Calculations on orthorhombic Ba-Ag-Sn compound Ba3Ag4Sn4 (001) (Immm, No. 71) with r2SCAN yield a S adsorption energy (r2SCAN) of -2.39 eV.

Calculations on orthorhombic Er-Pt-Ga compound ErPtGa (101) (Pnma, No. 62) (slab: large) with r2SCAN yield a S adsorption energy (r2SCAN) of -2.543 eV.

With r2SCAN, we obtain for hexagonal Ba-Pd-Au compound BaPd2Au3 (P6/mmm, No. 191) (remark: −1.65 eV on another face) a S adsorption energy (r2SCAN) of -1.92 eV.

With r2SCAN, we obtain for orthorhombic Mn-Fe-Ga compound MnFeGa (210) (Pnma, No. 62) (slab: large) a S adsorption energy (r2SCAN) of -2.23 eV.